Simulation summary

| compound | system | method | remark | result |
|---|---|---|---|---|
| CCHCC adsorbate on Ru(10-15) | - | rev-vdW-DF2 | - | q_Bader(ads) -1.19 e; Δφ on adsorption at 1.35 nm² per adsorbate -0.05 eV; ω_max of the adsorbate (harmonic) 3029 1/cm |
| BMe3 adsorbed on α-cristobalite SiO2(101) with 2.4 OSiMe3 and 2.4 OH per nm² | coverage 0.61 per nm², intact | r2SCAN+rVV10 | one of several forms of this termination | total Bader charge summed over the adsorbate atoms, net of nuclear charge 0.00 e; change in vacuum level on adsorption 0.04 eV |
| MoO(OH)I2 adsorbate on Mo(110) | - | rev-vdW-DF2 | - | q_Bader(ads) -1.99 e; Δφ on adsorption at 1.12 nm² per adsorbate -0.80 eV; ω_max of the adsorbate (harmonic) 3599 1/cm |